Relaxed structures from a DFT study of an O vacancy near the interface of orthorhombic Hf0.5Zr0.5O2(100) on amorphous SiO2

They can include metastable forms and reference structures, such as a clean host or a free molecule. Learned potentials proposed many of the starting structures, and made any amorphous part.

A reaction's end (H2Hf25O173Si37Zr25, charge +2), relaxed in r2SCAN:
262
Lattice="11.3069 0 0 0.0483 11.343 0 0 0 25.8547" pbc="T T T"
O 11.161 10.289 0.02
O 6.714 1.075 0.147
O 2.854 6.015 0.149
O 4.926 7.66 0.201
O 9.287 1.883 0.281
O 0.315 6.773 0.309
O 7.244 8.839 0.253
O 4.854 4.105 0.405
O 2.425 10.92 0.361
Zr 2.422 1.843 0.926
Zr 9.1 4.118 0.92
Hf 1.073 4.964 0.896
Hf 3.536 9.287 1.005
Zr 11.283 8.612 1.154
Zr 6.817 10.7 1.245
Hf 5.908 2.773 1.346
Zr 4.633 5.848 1.254
Hf 10.454 0.614 1.417
Hf 8.221 7.399 1.383
O 8.785 10.733 1.739
O 4.248 1.589 1.775
O 10.904 3.689 1.816
O 6.581 6.192 1.846
O 1.849 8.442 1.868
O 7.687 3.321 2.426
O 2.025 3.417 2.435
O 5.321 10.093 2.397
O 0.925 1.099 2.46
O 9.911 7.929 2.543
O 8.887 5.61 2.578
O 4.162 7.924 2.63
O 6.488 1.025 2.738
O 3.23 5.59 2.659
O 11.039 10.235 2.667
O 0.703 6.119 2.936
O 5.291 4.003 3.019
O 7.483 8.654 2.98
O 3.003 10.734 3.038
O 9.781 1.613 3.114
Zr 4.594 0.511 3.596
Zr 0.258 2.862 3.59
Zr 7.047 5.111 3.625
Zr 2.422 7.324 3.576
Zr 9.263 9.703 3.69
Hf 5.639 8.591 3.932
Hf 7.944 1.816 4.004
Hf 3.422 4.074 3.994
Hf 10.3 6.303 3.983
Hf 1.244 10.902 3.955
O 3.484 1.981 4.466
O 10.319 4.241 4.514
O 5.811 6.527 4.467
O 1.247 8.801 4.483
O 8.078 11.095 4.529
O 0.507 1.298 5.045
O 9.567 8.094 5.049
O 5.063 10.336 5.021
O 7.295 3.561 5.07
O 2.746 5.811 5.118
O 1.67 3.561 5.231
O 8.458 5.84 5.221
O 3.932 8.082 5.236
O 10.699 10.396 5.244
O 6.175 1.297 5.338
O 4.675 4.245 5.721
O 0.165 6.513 5.72
O 6.947 8.804 5.705
O 2.443 11.084 5.732
O 9.161 2.019 5.77
Zr 4.564 6.335 6.247
Zr 0.094 8.627 6.204
Zr 2.312 1.815 6.274
Zr 9.116 4.09 6.274
Zr 6.855 10.886 6.267
Hf 10.392 0.651 6.579
Hf 5.86 2.884 6.645
Hf 1.361 5.131 6.641
Hf 8.114 7.413 6.567
Hf 3.625 9.677 6.557
O 6.423 6.251 7.118
O 1.923 8.522 7.109
O 4.146 1.73 7.195
O 10.944 3.95 7.178
O 8.703 10.834 7.172
O 0.835 1.145 7.638
O 5.374 10.23 7.634
O 7.639 3.431 7.739
O 3.136 5.654 7.7
O 9.888 7.977 7.65
O 4.241 7.97 7.83
O 11.12 10.216 7.763
O 2 3.393 7.941
O 8.775 5.706 7.857
O 6.544 1.142 7.988
O 5.254 3.957 8.424
O 0.733 6.254 8.355
O 7.511 8.617 8.416
O 3.075 10.794 8.395
O 9.762 1.692 8.459
Zr 9.359 9.711 8.757
Zr 4.746 0.639 8.944
Zr 6.935 5.237 8.92
Zr 2.454 7.432 8.867
Zr 0.19 2.889 8.959
Hf 10.2 6.418 9.203
Hf 5.568 8.703 9.187
Hf 1.239 10.864 9.15
Hf 7.927 1.985 9.305
Hf 3.427 4.065 9.335
O 1.165 8.802 9.637
O 5.691 6.635 9.668
O 10.305 4.351 9.828
H 8.154 11.239 9.771
O 3.558 1.969 9.993
H 7.602 8.815 10.11
O 0.602 1.224 10.185
O 2.727 5.841 10.264
O 9.576 8.179 10.262
O 5.222 10.45 10.262
O 10.635 10.443 10.309
O 7.313 3.707 10.419
O 8.43 5.964 10.444
O 3.877 8.231 10.512
O 6.257 1.444 10.645
O 1.621 3.556 10.629
O 7.072 8.884 10.934
O 4.673 4.316 11.047
O 11.304 6.569 11.035
O 9.173 2.166 11.114
O 2.258 10.859 11.137
Zr 4.466 6.425 11.438
Zr 0.133 8.695 11.446
Zr 2.222 1.596 11.538
Zr 9.062 4.248 11.512
Hf 10.174 0.485 11.694
Zr 6.668 11.029 11.75
Hf 1.255 5.293 11.872
Hf 8.346 7.475 11.95
Hf 5.914 3.081 12.131
O 6.402 6.374 12.163
O 1.828 8.25 12.279
Hf 3.347 9.523 12.338
O 8.509 11.096 12.32
O 10.896 3.987 12.517
O 0.363 1.507 12.704
O 3.029 5.856 12.844
O 9.965 8.166 12.941
O 3.502 1.018 12.98
O 8.818 5.78 13.05
O 10.986 10.338 12.952
O 5.18 10.413 13.139
O 6.098 1.281 13.165
O 4.643 7.796 13.15
O 1.942 3.341 13.28
O 7.456 3.817 13.253
Si 0.338 2.925 13.471
O 7.304 8.317 13.493
O 4.569 3.454 13.593
Si 6.118 7.258 13.563
Si 4.795 0.533 13.843
O 0.823 5.875 13.791
Si 10.383 9.29 14.065
Si 7.816 5.146 14.204
O 2.719 9.898 14.183
Si 2.302 6.159 14.345
Si 3.203 3.55 14.418
O 6.506 6.061 14.627
O 11.072 2.74 14.911
O 0.355 8.745 14.85
O 9.22 9.609 15.133
O 2.933 4.932 15.195
O 2.584 7.483 15.197
Si 1.918 8.964 15.224
O 4.763 0.693 15.454
O 2.874 2.375 15.48
O 8.689 4.97 15.534
O 0.369 0.298 15.967
Si 11.081 1.776 16.219
Si 4.094 1.859 16.414
O 9.527 7.351 16.436
O 9.519 1.593 16.582
O 5.051 3.177 16.563
Si 9.226 8.942 16.644
O 1.827 9.59 16.726
Si 9.426 5.769 16.763
O 10.822 5.005 17.062
Si 0.562 10.514 17.159
O 0.569 2.625 17.336
O 7.496 3.069 17.326
O 7.803 9.143 17.432
O 10.477 9.678 17.384
Si 6.046 3.585 17.783
O 3.65 1.417 17.904
Si 8.704 2.164 17.857
Si 11.098 3.803 18.137
O 8.656 5.58 18.149
O 6.114 5.159 18.178
O 0.795 0.019 18.503
O 8.098 0.912 18.658
O 9.742 3.085 18.705
Si 7.084 8.914 18.906
Si 7.352 5.813 19.043
O 5.566 2.734 19.067
O 5.468 9.055 19.172
O 0.684 4.316 19.348
O 7.328 7.385 19.321
Si 4.247 1.85 19.374
O 1.275 6.899 19.679
O 7.792 9.958 19.915
Si 8.448 0.061 19.982
Si 0.314 10.954 19.979
O 0.567 9.378 20.051
O 10.068 11.241 20.126
O 4.695 0.524 20.151
O 3.293 2.668 20.412
Si 1.162 5.439 20.372
O 3.088 8.723 20.403
O 7.49 5.058 20.456
Si 1.552 8.235 20.56
Si 4.694 8.784 20.596
O 2.626 5.114 20.946
O 1.012 0.446 21.123
O 7.962 0.912 21.24
O 5.083 4.383 21.193
O 5.197 7.427 21.334
Si 3.576 3.925 21.433
Si 4.69 0.141 21.729
Si 6.581 4.616 21.714
O 0.164 5.527 21.65
O 5.074 9.916 21.698
O 1.073 7.943 22.089
O 7.193 3.253 22.301
O 3.268 0.393 22.398
Si 7.226 1.655 22.43
Si 1.698 0.651 22.55
O 5.745 1.032 22.568
Si 0.437 6.627 22.81
O 6.489 5.763 22.859
Si 5.46 7.016 22.878
O 3.4 3.686 23.036
O 1.412 2.134 23.141
O 4.074 6.69 23.64
O 10.384 6.785 23.668
O 6.171 8.218 23.731
O 1.204 10.929 23.661
O 8.095 1.381 23.779
O 1.586 6.199 23.856
Si 2.523 2.853 24.111
Si 2.804 6.94 24.637
O 3.318 1.739 24.963
O 2.628 8.47 25.148
Si 10.171 6.448 25.247
Si 5.875 8.681 25.227
Si 1.118 11.112 25.242
Si 7.916 1.903 25.266
O 1.869 3.584 25.469
O 10.666 4.79 25.496
O 7.424 3.407 25.633
O 5.198 10.107 25.614
O 0.582 1.237 25.783
O 8.627 5.903 25.809
O 9.666 7.995 25.844

A reaction's end (H2Hf25O173Si37Zr25, charge +2), relaxed in r2SCAN:
262
Lattice="11.3069 0 0 0.0483 11.343 0 0 0 25.8547" pbc="T T T"
O 11.174 10.276 0.024
O 6.73 1.054 0.149
O 2.861 6.004 0.146
O 4.935 7.649 0.204
O 7.255 8.828 0.248
O 9.302 1.864 0.276
O 0.325 6.761 0.306
O 4.863 4.088 0.407
O 2.437 10.91 0.366
Zr 2.435 1.83 0.93
Zr 9.113 4.102 0.916
Hf 1.083 4.953 0.902
Hf 3.546 9.278 1.017
Zr 11.294 8.598 1.155
Hf 5.92 2.756 1.346
Zr 4.643 5.834 1.251
Zr 6.834 10.682 1.254
Hf 10.47 0.599 1.419
Hf 8.232 7.384 1.378
O 8.802 10.72 1.74
O 4.261 1.571 1.779
O 10.919 3.67 1.813
O 6.592 6.176 1.841
O 1.857 8.431 1.874
O 7.702 3.305 2.421
O 2.04 3.402 2.434
O 5.336 10.082 2.412
O 0.944 1.078 2.463
O 9.922 7.913 2.539
O 8.903 5.594 2.566
O 4.17 7.912 2.634
O 6.503 1.01 2.737
O 3.246 5.575 2.659
O 11.051 10.22 2.675
O 0.72 6.102 2.928
O 5.306 3.981 3.02
O 7.494 8.647 2.966
O 3.021 10.711 3.047
O 9.798 1.599 3.111
Zr 4.613 0.496 3.602
Zr 0.277 2.842 3.587
Zr 7.063 5.097 3.619
Zr 2.432 7.311 3.579
Zr 9.275 9.685 3.691
Hf 5.653 8.579 3.936
Hf 7.962 1.802 4
Hf 3.441 4.061 3.995
Hf 10.316 6.288 3.978
Hf 1.264 10.874 3.966
O 3.494 1.963 4.467
O 10.339 4.223 4.506
O 5.827 6.516 4.46
O 1.258 8.779 4.491
O 8.097 11.085 4.533
O 0.522 1.275 5.047
O 9.584 8.075 5.039
O 5.073 10.327 5.048
O 7.309 3.541 5.062
O 2.77 5.801 5.119
O 1.683 3.548 5.222
O 8.477 5.813 5.194
O 3.948 8.073 5.246
O 6.183 1.282 5.328
O 10.717 10.372 5.258
O 4.684 4.227 5.723
O 0.188 6.499 5.714
O 6.962 8.798 5.669
O 9.18 1.998 5.763
O 2.463 11.058 5.75
Zr 0.102 8.61 6.224
Zr 2.311 1.796 6.257
Zr 9.138 4.074 6.259
Zr 4.589 6.333 6.256
Zr 6.87 10.874 6.266
Hf 8.126 7.399 6.544
Hf 10.391 0.618 6.589
Hf 5.88 2.87 6.633
Hf 1.397 5.127 6.634
Hf 3.664 9.651 6.586
O 6.446 6.194 7.09
O 1.953 8.52 7.119
O 4.154 1.703 7.191
O 10.975 3.964 7.173
O 8.703 10.818 7.175
O 0.849 1.115 7.637
O 9.898 7.943 7.622
O 7.646 3.42 7.716
O 3.175 5.652 7.708
O 5.405 10.234 7.709
O 8.799 5.673 7.824
O 11.072 10.186 7.804
O 2.033 3.382 7.926
O 4.32 7.978 7.857
O 6.556 1.13 7.968
O 0.791 6.254 8.342
O 7.514 8.555 8.289
O 9.784 1.731 8.422
O 5.26 3.932 8.429
O 3.082 10.76 8.435
Zr 9.257 9.655 8.798
Zr 4.716 0.626 8.892
Zr 0.22 2.874 8.932
Zr 6.941 5.222 8.892
Zr 2.535 7.452 8.862
Hf 10.256 6.368 9.134
Hf 1.207 10.83 9.149
Hf 7.964 1.982 9.27
Hf 3.446 4.053 9.34
Hf 5.712 8.749 9.292
O 1.195 8.776 9.643
O 5.727 6.638 9.68
H 8.271 11.336 9.735
O 10.325 4.317 9.814
O 3.499 1.935 9.973
O 0.566 1.202 10.177
O 9.655 8.094 10.189
O 2.757 5.849 10.265
O 10.606 10.387 10.335
O 7.34 3.708 10.409
O 8.454 5.927 10.377
O 6.119 1.654 10.504
O 3.936 8.278 10.529
O 5.374 10.577 10.479
O 1.624 3.549 10.618
H 5.902 0.768 10.849
O 7.172 8.869 10.836
O 11.323 6.531 11.024
O 9.152 2.146 11.119
O 4.691 4.32 11.073
O 2.178 10.831 11.146
Zr 4.459 6.458 11.432
Zr 0.145 8.659 11.429
Zr 2.188 1.569 11.518
Zr 9.081 4.23 11.482
Hf 10.136 0.455 11.689
Hf 8.343 7.455 11.736
Hf 1.27 5.272 11.86
Hf 5.915 3.087 12.163
O 6.427 6.462 12.152
Zr 6.757 10.319 12.237
O 1.841 8.232 12.284
Hf 3.265 9.596 12.427
O 8.489 11.107 12.424
O 10.898 3.974 12.502
O 0.326 1.487 12.69
O 3.043 5.843 12.847
O 9.861 8.201 12.856
O 3.431 0.878 12.972
O 6.037 1.172 13.006
O 8.825 5.809 12.981
O 10.979 10.319 12.963
O 4.623 7.806 13.164
O 1.933 3.3 13.271
O 7.421 3.871 13.287
O 7.198 8.547 13.364
Si 0.32 2.903 13.455
Si 6.125 7.344 13.531
O 5.075 10.324 13.452
O 4.537 3.352 13.611
Si 4.767 0.559 13.847
O 0.823 5.843 13.776
Si 10.316 9.265 14.028
Si 7.862 5.214 14.172
O 2.545 9.9 14.228
Si 2.295 6.144 14.337
Si 3.167 3.523 14.425
O 6.628 6.237 14.618
O 0.244 8.645 14.835
O 11.066 2.746 14.901
O 9.146 9.588 15.098
O 2.934 4.918 15.184
O 2.528 7.466 15.208
Si 1.791 8.913 15.247
O 4.794 0.804 15.449
O 2.83 2.374 15.51
O 8.719 5.001 15.506
O 0.328 0.306 15.971
Si 11.057 1.792 16.214
Si 4.077 1.906 16.436
O 9.489 7.372 16.453
O 9.49 1.634 16.565
O 4.999 3.245 16.597
Si 9.155 8.957 16.628
O 1.69 9.532 16.748
Si 9.418 5.788 16.766
O 10.818 5.037 17.075
Si 0.479 10.526 17.169
O 0.548 2.641 17.329
O 7.465 3.092 17.325
O 7.721 9.149 17.396
O 10.369 9.733 17.379
Si 8.684 2.194 17.85
Si 6.023 3.618 17.803
O 3.65 1.428 17.92
Si 11.088 3.821 18.137
O 8.63 5.579 18.138
O 6.092 5.188 18.203
O 0.727 0.036 18.506
O 8.108 0.93 18.65
O 9.725 3.113 18.698
Si 7.046 8.924 18.892
O 5.564 2.748 19.082
Si 7.344 5.831 19.053
O 5.434 9.047 19.171
O 0.686 4.318 19.347
O 7.333 7.406 19.32
Si 4.251 1.857 19.389
O 1.278 6.901 19.681
O 7.76 9.977 19.881
Si 8.427 0.072 19.977
O 0.556 9.378 20.03
Si 0.285 10.953 19.993
O 4.707 0.531 20.158
O 10.04 11.226 20.174
O 3.294 2.669 20.429
Si 1.167 5.439 20.373
O 3.073 8.736 20.428
O 7.49 5.075 20.464
Si 1.538 8.24 20.561
Si 4.68 8.786 20.608
O 2.631 5.116 20.945
O 1.002 0.437 21.128
O 7.921 0.923 21.226
O 5.085 4.387 21.207
O 5.189 7.428 21.337
Si 3.577 3.93 21.444
O 0.168 5.524 21.65
Si 4.692 0.144 21.736
Si 6.584 4.624 21.723
O 5.082 9.92 21.7
O 1.045 7.953 22.086
O 7.197 3.261 22.309
O 3.263 0.383 22.391
Si 7.216 1.662 22.435
Si 1.696 0.644 22.553
O 5.732 1.045 22.585
Si 0.433 6.627 22.809
O 6.494 5.772 22.865
Si 5.459 7.02 22.883
O 3.396 3.689 23.045
O 1.414 2.127 23.144
O 4.076 6.687 23.644
O 10.381 6.771 23.667
O 6.167 8.226 23.731
O 1.21 10.919 23.665
O 8.098 1.374 23.772
O 1.59 6.207 23.848
Si 2.525 2.844 24.116
Si 2.807 6.936 24.641
O 3.324 1.727 24.961
Si 10.178 6.434 25.248
O 2.633 8.465 25.156
Si 5.88 8.675 25.232
Si 1.131 11.1 25.247
Si 7.928 1.885 25.265
O 1.877 3.572 25.474
O 10.678 4.779 25.497
O 7.434 3.388 25.633
O 5.205 10.098 25.63
O 0.596 1.225 25.786
O 8.635 5.887 25.803
O 9.675 7.982 25.844

A reaction's end (H2Hf25O173Si37Zr25, charge +2), relaxed in r2SCAN:
262
Lattice="11.3069 0 0 0.0483 11.343 0 0 0 25.8547" pbc="T T T"
O 11.173 10.264 0.029
O 2.865 5.989 0.142
O 6.734 1.033 0.166
O 4.942 7.632 0.193
O 7.261 8.813 0.246
O 9.303 1.847 0.281
O 0.331 6.749 0.305
O 4.861 4.064 0.423
O 2.438 10.892 0.367
Zr 2.438 1.815 0.938
Zr 9.12 4.084 0.924
Hf 1.084 4.943 0.919
Hf 3.546 9.252 1.001
Zr 4.645 5.82 1.247
Zr 11.294 8.585 1.158
Zr 6.836 10.658 1.271
Hf 10.47 0.587 1.431
Hf 5.924 2.736 1.361
Hf 8.233 7.366 1.379
O 4.261 1.554 1.794
O 10.925 3.649 1.826
O 6.596 6.15 1.839
O 8.805 10.708 1.753
O 1.863 8.412 1.869
O 7.707 3.285 2.434
O 5.332 10.07 2.428
O 0.945 1.061 2.476
O 2.046 3.377 2.457
O 9.923 7.896 2.539
O 8.91 5.573 2.564
O 4.179 7.891 2.619
O 3.253 5.553 2.659
O 11.056 10.203 2.68
O 6.507 0.99 2.755
O 0.727 6.084 2.921
O 5.311 3.951 3.038
O 7.491 8.639 2.958
O 9.801 1.581 3.129
O 3.02 10.705 3.07
Zr 4.61 0.481 3.615
Zr 0.285 2.815 3.608
Zr 7.063 5.073 3.62
Zr 2.448 7.295 3.573
Zr 9.28 9.667 3.695
Hf 5.647 8.569 3.941
Hf 7.963 1.785 4.017
Hf 3.443 4.036 4.005
Hf 10.325 6.264 3.974
Hf 1.26 10.871 3.979
O 3.504 1.939 4.503
O 10.352 4.201 4.52
O 5.828 6.504 4.454
O 1.262 8.763 4.475
O 8.109 11.069 4.556
O 9.595 8.048 5.03
O 0.522 1.257 5.072
O 7.313 3.523 5.077
O 2.773 5.781 5.115
O 5.075 10.322 5.077
O 1.697 3.517 5.247
O 8.481 5.782 5.173
O 3.943 8.074 5.235
O 6.191 1.268 5.349
O 10.708 10.355 5.259
O 4.681 4.206 5.733
O 0.204 6.47 5.706
O 6.968 8.787 5.654
O 9.175 1.975 5.792
O 2.454 11.034 5.774
Zr 4.576 6.328 6.244
Zr 0.143 8.586 6.196
Zr 2.34 1.762 6.305
Zr 9.137 4.055 6.257
Zr 6.871 10.864 6.271
Hf 8.12 7.365 6.506
Hf 10.38 0.59 6.617
Hf 1.401 5.092 6.64
Hf 3.682 9.659 6.624
Hf 5.857 2.853 6.656
O 6.443 6.16 7.058
O 1.974 8.496 7.118
O 10.963 3.933 7.193
O 8.694 10.769 7.23
O 4.179 1.676 7.251
O 9.942 7.881 7.591
O 0.823 1.101 7.661
O 7.639 3.436 7.743
O 3.178 5.625 7.702
O 8.808 5.657 7.801
O 4.327 7.949 7.827
O 11.117 10.138 7.766
O 5.456 10.217 7.753
O 2.021 3.348 7.95
O 6.606 1.119 8.002
O 7.54 8.437 8.248
O 0.8 6.219 8.344
O 5.271 3.919 8.447
O 3.098 10.759 8.448
O 9.732 1.663 8.492
Zr 9.34 9.486 8.723
Zr 6.951 5.253 8.872
Zr 2.539 7.42 8.863
Zr 0.185 2.844 8.954
Zr 4.831 0.616 9.052
Hf 10.273 6.301 9.139
Hf 1.235 10.813 9.146
H 7.927 11.199 9.244
Hf 7.888 2.106 9.334
Hf 3.449 4.021 9.344
Hf 5.709 8.693 9.269
O 1.189 8.764 9.637
O 5.709 6.613 9.658
O 10.292 4.303 9.817
O 3.561 1.941 10.025
H 8.176 11.163 9.966
O 0.564 1.179 10.201
O 9.7 8.046 10.171
O 2.751 5.801 10.261
O 10.554 10.394 10.281
O 7.301 3.76 10.444
O 8.437 5.957 10.37
O 3.888 8.187 10.485
O 5.183 10.416 10.466
O 6.271 1.442 10.567
O 1.607 3.52 10.626
O 7.251 9.025 10.691
O 0.032 6.511 11.023
O 9.169 2.197 11.127
O 4.688 4.294 11.08
O 2.179 10.833 11.156
Zr 4.453 6.409 11.432
Zr 0.141 8.652 11.418
Zr 2.208 1.576 11.544
Zr 9.059 4.288 11.526
Hf 10.225 0.505 11.653
Hf 8.301 7.565 11.688
Hf 1.28 5.26 11.871
Zr 6.636 10.581 12.031
Hf 5.926 2.999 12.11
O 6.424 6.593 12.093
O 8.471 11.164 12.079
O 1.818 8.222 12.279
Hf 3.285 9.552 12.381
O 10.887 3.997 12.517
O 0.37 1.522 12.72
O 3.043 5.859 12.849
O 9.839 8.242 12.826
O 3.453 0.984 12.997
O 8.8 5.889 12.96
O 10.928 10.374 12.958
O 6.072 1.194 13.148
O 4.581 7.85 13.123
O 7.383 3.948 13.227
O 7.144 8.718 13.22
O 1.938 3.357 13.281
O 5.045 10.37 13.384
Si 0.332 2.943 13.476
Si 6.117 7.495 13.464
O 4.564 3.38 13.597
O 0.829 5.85 13.788
Si 4.75 0.569 13.895
Si 10.29 9.293 14.01
Si 7.809 5.299 14.128
O 2.547 9.918 14.174
Si 2.299 6.161 14.344
Si 3.203 3.553 14.417
O 6.619 6.381 14.552
O 0.235 8.681 14.795
O 11.046 2.771 14.908
O 9.122 9.598 15.086
O 2.97 4.949 15.185
O 2.522 7.498 15.191
Si 1.786 8.946 15.204
O 4.731 0.765 15.501
O 2.823 2.409 15.499
O 8.639 5.046 15.476
O 0.311 0.328 15.966
Si 11.035 1.81 16.216
O 9.485 7.385 16.434
Si 4.038 1.913 16.451
O 9.47 1.647 16.572
O 4.984 3.237 16.598
Si 9.147 8.967 16.617
Si 9.375 5.799 16.735
O 1.69 9.561 16.706
O 10.767 5.025 17.036
Si 0.476 10.539 17.153
O 0.526 2.65 17.336
O 7.446 3.109 17.331
O 7.718 9.152 17.396
O 10.368 9.742 17.359
Si 6 3.624 17.803
O 3.598 1.458 17.937
Si 8.663 2.209 17.856
Si 11.059 3.838 18.126
O 8.598 5.599 18.115
O 6.062 5.198 18.197
O 0.742 0.024 18.501
O 8.075 0.95 18.658
O 9.703 3.129 18.704
Si 7.039 8.931 18.891
Si 7.319 5.84 19.041
O 5.537 2.76 19.086
O 5.426 9.061 19.169
O 0.665 4.357 19.319
O 7.313 7.412 19.324
Si 4.224 1.87 19.399
O 1.281 6.92 19.683
O 7.759 9.983 19.878
Si 8.417 0.082 19.973
Si 0.281 10.962 19.986
O 0.536 9.386 20.055
O 10.036 11.253 20.134
O 4.689 0.538 20.154
O 7.472 5.069 20.445
Si 1.157 5.454 20.364
O 3.065 8.759 20.432
O 3.276 2.671 20.452
Si 1.533 8.254 20.572
Si 4.673 8.799 20.605
O 2.615 5.117 20.945
O 0.985 0.448 21.132
O 7.923 0.913 21.239
O 5.071 4.392 21.22
O 5.176 7.436 21.332
Si 3.562 3.936 21.458
O 0.156 5.533 21.639
Si 4.682 0.151 21.733
Si 6.578 4.624 21.714
O 5.084 9.93 21.698
O 1.049 7.952 22.098
O 7.196 3.263 22.299
O 3.252 0.379 22.391
Si 7.209 1.665 22.436
Si 1.685 0.643 22.556
O 5.72 1.058 22.579
O 6.501 5.781 22.849
Si 0.432 6.621 22.809
Si 5.458 7.021 22.873
O 3.382 3.696 23.06
O 1.409 2.123 23.157
O 4.08 6.673 23.637
O 10.383 6.755 23.672
O 6.164 8.227 23.723
O 1.203 10.916 23.668
O 8.083 1.375 23.778
O 1.592 6.189 23.841
Si 2.522 2.838 24.129
Si 2.81 6.916 24.634
O 3.323 1.717 24.967
O 2.639 8.447 25.147
Si 5.887 8.664 25.229
Si 7.924 1.87 25.277
Si 10.183 6.418 25.252
Si 1.129 11.09 25.252
O 1.879 3.558 25.494
O 10.684 4.763 25.509
O 5.209 10.084 25.639
O 7.432 3.372 25.651
O 0.598 1.213 25.8
O 8.64 5.869 25.805
O 9.678 7.966 25.847
